Crystal; System; Theory; Remark; Result
bare monoclinic ZrO2(001); ordered monolayer of the carboxylic acid C13H26O2 (R-COOH → RCOO* + H*, R = dodecyl, H* on a surface anion), 2.48 molecules per nm², 2 per cell; optB88-vdW on rev-vdW-DF2 geometries; "this kind of calculation missed its lab check; such changes were mostly too negative; the surface may rebuild to a lower form; includes a rearrangement of the surface"; surface-dipole contribution to the work function change on coating (vacuum-level step, no band bending) -1.22 eV
unmodified gold (111); ordered monolayer of the carboxylic acid C12H24O3 (R-COOH → RCOO* + ½ H2, R = 11-hydroxyundecyl), grafting density 4.58 molecules/nm², 1 per simulation cell; rev-vdW-DF2; "this kind of calculation missed its lab check; such changes were mostly too negative; without the herringbone reconstruction"; work-function modification Δϕ due to the coating -0.53 eV
bare rutile TiO2(110); ordered monolayer of the alcohol C8H18O (R-OH → RO* + H*, R = octyl, H* on a surface anion), 5.23 molecules per nm², 2 per cell; BEEF-vdW on rev-vdW-DF2 geometries; "this kind of calculation missed its lab check; sensitive to the slab's thickness; such changes were mostly too negative; protons moved, so the layer isn't quite the equation's product"; surface-dipole contribution to the work function change on coating (vacuum-level step, no band bending) -2.08 eV
unmodified iridium (111); ordered monolayer of the thiol C2H6S (R-SH → RS* + ½ H2, R = ethyl), grafting density 3.93 molecules/nm², 1 per simulation cell; r2SCAN+rVV10 on rev-vdW-DF2 geometries; "this kind of calculation missed its lab check; such changes were mostly too negative"; work-function modification Δϕ due to the coating -1.99 eV
unmodified silver (111); ordered monolayer of the sulfonic acid C10H5F17O3S (R-SO3H → RSO3* + ½ H2, R = 1H,1H,2H,2H-perfluorodecyl), grafting density 3.47 molecules/nm², 1 per simulation cell; r2SCAN+rVV10 on rev-vdW-DF2 geometries; "this kind of calculation missed its lab check; such changes were mostly too negative"; work-function modification Δϕ due to the coating 1.01 eV